Computed values

Compound & Space group & System & Functional & Remark & Result \\
\hline
In-Ga-Zn oxide (amorphous, 5:1:6 metal atomic ratio) & - & O atom (bonded to 2 In, 1 Ga and 1 Zn; 2.84 Å from the defect) at an O vacancy holding one H (charge -1; as H on metal; the missing O was bonded to 1 In, 1 Ga and 1 Zn; nearest metals In at 1.7 Å, In at 2.0 Å, In at 2.3 Å, Zn at 2.3 Å and Zn at 3.7 Å) & r2SCAN & not checked against measurements; a learned potential made the glass; the structure isn't a minimum in HSE06; metals trap two of the electrons, and in HSE06 such forms are almost never as stable as charge +1; without the cell's charged background, about 0.2 eV higher per unit of positive charge; with the core hole its sign may differ & initial-state O 1s binding-energy shift (relative to its element's mean in the defect-free film) 0.18 eV; initial-state O 1s binding-energy shift (relative to the same atom without the defect) 0.06 eV \\
amorphous InGaZnO4 quenched at 270 K/ps & - & Zn atom (neighbours O at 1.93, 1.96, 2.17 and 2.38 Å; H at 1.66 Å; nearest metal In at 2.65 Å; 1.66 Å from the defect) at an O vacancy holding one H (charge -1; as H on metal; the missing O was bonded to 1 In, 1 Ga and 1 Zn; nearest metals Zn at 1.6 Å, In at 2.0 Å, Ga at 2.5 Å, Zn at 3.1 Å and Zn at 3.5 Å) & HSE06 ΔSCF on r2SCAN geometries & not checked against measurements; a learned potential made the glass; it may ionize in a larger cell; metals trap two of the electrons, and in HSE06 such forms are almost never as stable as charge +1; includes a lasting rearrangement of the glass; without the cell's charged background, about 0.2 eV higher per unit of positive charge & core-level Zn 2p binding-energy shift (relative to its element's mean in the defect-free film) 0.20 eV \\
Al3Sc & Pm-3m & free-standing 0.47 nm thick (111) film, 2 atomic layers, 300 K, current along [1-21] & r2SCAN & not checked against measurements & ballistic conductance per width 5.21 G₀/nm; ballistic conductance per cross-sectional area 0.855 ×10¹⁵ S/m²; ratio to the bulk's ballistic conductance per area 1.52; ratio to the bulk's conductivity (at the same constant relaxation time) 0.763 \\
the gas-phase dissociation RuO2Cl2 → RuO2Cl + Cl & - & - & CCSD(T)//ωB97X-D3(BJ) & not checked against measurements; some of this molecule's thresholds have a large triples correction & bond dissociation energy at 0 K 2.30 eV \\
an O vacancy with added NH near the interface of amorphous HfO2 on amorphous In2O3 & - & 2.4 Å into the amorphous In2O3 from interface 1 & HSE06 & one site in one model; a lower structure may be missing; the passivant doesn't stay bonded at the defect; includes a wider rearrangement of the stack; not checked against measurements & passivation reaction energy (negative if exothermic) exchanging atoms with N2 molecules and H2 molecules (Fermi level at mid-gap of amorphous In2O3) 0.88 eV; passivation reaction energy (negative if exothermic) from NH3, releasing H2 (Fermi level at mid-gap of amorphous In2O3) 1.99 eV \\
In-Ga-Zn oxide (amorphous, 1:2:1 metal atomic ratio) & - & O atom (bonded to 1 In and 2 Ga at 1.85 to 2.19 Å), pristine, quenched model 2 & HSE06 on r2SCAN geometries & such values missed their lab check; a learned potential made the glass & quadrupole coupling C_Q of ¹⁷O 4.72 MHz \\
gas-phase addition pathway from MoO2Cl2 + NH3 to Mo(NH2O)(OH)Cl2 & - & - & PW6B95-D3(BJ)//ωB97X-D3(BJ) & not checked against measurements & reaction enthalpy at 298 K 182.8 kJ/mol \\
isolated slab with 7 metal-atom layers built from bulk non-polar Pbcn HfO2 in the (011) orientation & - & hkl relative to a 4.9 Å × 5.7 Å × 5.2 Å cell, unpassivated & r2SCAN on r2SCAN+rVV10 geometries & not checked against measurements & surface energy (mean of both faces) 1.85 J/m²; energy relative to the bulk monoclinic (P21/c) phase 716.2 meV per cation; energy of the crystal that it was cut from relative to the bulk monoclinic (P21/c) phase 92.7 meV per cation; magnitude of the difference between its faces' vacuum levels 0.00 eV \\